Computed values

Crystal, Space group, Method, Result
triclinic RbSnS3, "P-1, no. 2", r²SCAN+rVV10, "electrons per atom (filled shells, Rb 4p) 6.0; band centre from the valence band top (filled shells, Rb 4p) -10.24 eV; electrons per atom (filled shells, Sn 5s) 1.2; band centre from the valence band top (filled shells, Sn 5s) -7.97 eV; electrons per atom (filled shells, Sn 5p) 2.0; electrons per atom (filled shells, S 3p) 4.7"
NiMnO2(OH), Cmc21, r²SCAN+U, volume 9.2 Å³ per atom
MnPd6Cu, P4/mmm, DFT-r2SCAN, mean Bader basin volume (Mn) 10.7 Å³; mean Bader basin volume (Pd) 15.7 Å³; mean Bader basin volume (Cu) 11.3 Å³
monoclinic CoSbF5, "C2/c, no. 15", r²SCAN+U, net magnetic moment 0.00 μB per atom
CH8AsN3O4, P21/c, r²SCAN+rVV10 shifted to the HSE06 gap, refractive index at long wavelengths 1.61; electronic permittivity 2.58; refractive index at 589 nm 1.62; birefringence at long wavelengths 0.086; birefringence at 589 nm 0.091; Abbe number 54
ScNiCuSi2, I-4m2, DFT-r2SCAN, bulk modulus 145 GPa
tetragonal CaLaFeO4, "I4mm, no. 107", r²SCAN+U, mean Bader basin volume (Ca) 12.2 Å³; mean Bader basin volume (La) 18.0 Å³; mean Bader basin volume (Fe) 7.1 Å³; mean Bader basin volume (O) 13.5 Å³
triclinic CePa9O20, "P-1, no. 2", DFT-r2SCAN, volume 13.7 Å³ per atom